alpha-AlF3 (01-12), 6-fold coordinated site, reaction Al(SCH3)* + F* + CH3SH(g) → Al(SCH3)2* + HF(g) at a top Al atom (originally bonded to 6 F), 1.92 nm² surface cell
functional: RPBE//r²SCAN+rVV10
remark: not checked against measurements
reaction energy ΔE for taking up the ligand: 1.19 eV

clean (110) surface of GaAs, reaction AsH3(g) → AsH2* + H* (dissociative adsorption; AsH2 goes to the Ga atom and H to the Sb atom) at two bonded surface atoms (bare Ga and bare Sb), 1.35 nm² surface cell
functional: r²SCAN+rVV10
remark: not checked against measurements
energy of adsorption before reaction, with negative values for bound states: -0.67 eV
reaction energy from separated reactants to product: -0.10 eV
E_rxn at the most stable site found (product vs. separated reactants): -0.61 eV

α-quartz SiO2(10-10) surface with 7.6 vicinal silanols/nm², gain peak (mostly the symmetric C-H stretch of CH3 bonded to Si) in the infrared difference spectrum (after less before, reacting groups only, field normal to the surface, 20 cm-1 line width) of the step O-H* + SiMe3(NMe2) → O-SiMe3* + HNMe2, cell area 1.3 nm²
functional: r²SCAN+rVV10
remark: such values missed their lab check in r2SCAN+rVV10; the product may have lower forms
harmonic normal-mode frequency: 3023 cm^-1

intermediate in the aqueous oxidation of the Ge-Si bond of Ge(GeH3)(SiH3)(OH)-SiH3 (a cluster model of SiGe) by peracetic acid, 3 further explicit waters, etchant at 1 mol/L, multistep oxidation; at this point: with the bond whole
functional: B3LYP-D4/C-PCM
Ge–Si distance to the leaving group: 2.418 Å

HfZrO4 (Pc), Si on Hf's site next to interstitial O, polar orthorhombic phase, Hf and Zr in alternate (001) planes, charge +2, at a 4-fold site of O, C1 symmetry, local vibrational mode: the highest of 5, mainly a stretch of O-O
functional: r²SCAN
remark: its lab check passed, but had no case like this
change in harmonic vibrational wavenumber when oxygen-18 replaces both oxygen-16 atoms of the defect: -23.3 cm^-1
change in harmonic vibrational wavenumber when one ¹⁶O located 1.46 Å from the defect's oxygen is replaced by ¹⁸O: -29.4 cm^-1

P_C substituent at a C dangling-bond site with three Si back-bonds near the Al2O3/4H-SiC(0001) interface, 1.1 Å inside 4H-SiC from interface 2, Al2O3/4H-SiC on the (000-1) C face
functional: HSE
remark: one site in one model; shallow levels aren't counted
thermodynamically stable charge state over the entire 4H-SiC band gap: 0.00 e

cassiterite (SnO2), point defect Tc_Sn, charge +2, spin 1/2, about D2h symmetry, nucleus: Sn with 6 O at 2.04 to 2.17 Å, 3.76 Å from the atom with the most spin, mean of 4 alike
functional: PBEsol on HSE06 geometries
remark: the isotropic part lacks core polarization
¹¹⁹Sn isotropic hyperfine parameter: -80.4 MHz
axial component b of the tin-119 hyperfine tensor (A∥ = A_iso + 2b): -5.03 MHz

reaction ZrCp2Cl2* + AlI3* → ZrCp2Cl* + AlClI3* on Al-terminated D023-ZrAl3(110)
functional: r²SCAN+rVV10//rev-vdW-DF2
remark: this method puts whole depositions too far uphill
reaction energy at infinite separation of the adsorbed species: 0.62 eV

N dangling bond bonded to two Al and one Ga, close to the interface of Si3N4 on polar Al0.25Ga0.75N faces, 0.8 Å into the Al0.25Ga0.75N from interface 2, the N face, (000-1), of Al0.25Ga0.75N against Si3N4, total charge 0, reaction: N-H → bare N + H on a nearby anion
functional: HSE
remark: one path at one site in one model; not checked against measurements
forward activation energy: 0.88 eV
reverse energy barrier: 0.81 eV
reaction energy: 0.07 eV

amorphous In-Ga oxide (In:Ga = 1:5), O atom (bonded to 2 In and 1 Ga; to 1 In and 2 Ga without the defect; 3.42 Å from the defect) at an O vacancy (charge 0; the missing O was bonded to 3 Ga; nearest metals Ga at 1.5 Å, Ga at 1.5 Å, Ga at 3.4 Å, Ga at 3.7 Å and Ga at 3.7 Å)
functional: r²SCAN
remark: such values missed their lab check; a learned potential made the glass; includes a lasting rearrangement of the glass; the sign means little, as η is near 1
¹⁷O quadrupole coupling constant (C_Q): -3.73 MHz
quadrupolar asymmetry parameter η_Q: 0.92

YCl3 + AlI3 → YCl2I + AlClI2 (gas-phase ligand exchange)
functional: collision-limit rate theory on PBE0-D3(BJ)//ωB97X-D3(BJ)
remark: not checked against measurements; no saddle was found, and the real rate may be far lower; the pair may be trapped as a complex
log10 rate constant (upper bound, cm3 molecule-1 s-1, 100 °C, high-P limit): -9.8
log10 rate constant (upper bound, cm3 molecule-1 s-1, 200 °C, high-P limit): -9.7
log10 rate constant (upper bound, cm3 molecule-1 s-1, 300 °C, high-P limit): -9.7
log10 rate constant (upper bound, cm3 molecule-1 s-1, 400 °C, high-P limit): -9.6

non-crystalline In–Ga–Zn oxide with [In]:[Ga]:[Zn] = 1:4:1, O atom (bonded to 2 Ga and 2 Zn; 2.98 Å from the defect) at an O vacancy (charge +2; the missing O was bonded to 2 Ga and 1 Zn; nearest metals Zn at 2.0 Å, Ga at 2.4 Å, Ga at 3.0 Å, Zn at 3.5 Å and In at 3.6 Å)
functional: r²SCAN
remark: such values missed their lab check; a learned potential made the glass
¹⁷O quadrupole coupling constant (C_Q): 3.19 MHz
quadrupolar asymmetry parameter η_Q: 0.81

gaseous InCl(NH2), name: amidochloroindium
functional: binary-encounter-Bethe (BEB) theory on G0W0 levels//ωB97X-D3(BJ)
remark: not checked against measurements
Maxwellian EII rate coefficient at kT_e = 2 eV: 4.2e-16 m³/s
Maxwellian EII rate coefficient at kT_e = 3 eV: 3e-15 m³/s
Maxwellian EII rate coefficient at kT_e = 5 eV: 1.8e-14 m³/s
Maxwellian EII rate coefficient at kT_e = 10 eV: 8.3e-14 m³/s

isolated Co adatom on Rh(111) at an A step (square microfacet)
functional: r²SCAN+rVV10
remark: this method missed its lab check on metal adatoms; the slab's magnetism may be an artefact
adsorption energy of the adatom attached to the step from the lower terrace, free-atom reference (negative = bound): -4.852 eV

TaC (Fm-3m), calcium impurity atoms dissolved, chemical-potential range limited by precipitation of the pure elements or by vacancies forming spontaneously, without other compounds as competing phases
functional: PBEsol on r²SCAN geometries
remark: the same calculation in r2SCAN missed its lab check; this route is in doubt
activation energy for Ta-vacancy-mediated diffusion at equilibrium under Ta-rich conditions, referenced to the most stable site: 9.09 eV
activation energy for Ta-vacancy-mediated diffusion at equilibrium under C-rich conditions, referenced to the most stable site: 8.66 eV

hydrogen-free diamond(100) (2×1) symmetric-dimer surface, C atom (in C4H12NSi; bonded to 3 H and Si; one of 2 alike) of reacted SiMe3(NMe2) (split into C4H12NSi (on C) and CH3 (on C)), adsorbed at a surface density of 0.99 × 10¹⁴ per cm²
functional: HSE06 ΔSCF on r²SCAN+rVV10 geometries
remark: its lab check passed, but had no case like this; other products may be lower
C 1s binding energy (referenced to the vacuum level of the adsorbate-free surface, calibrated to one measured line): 289.77 eV
carbon 1s core-electron binding energy shift (ΔCEBE) from the same level in the substrate: -1.23 eV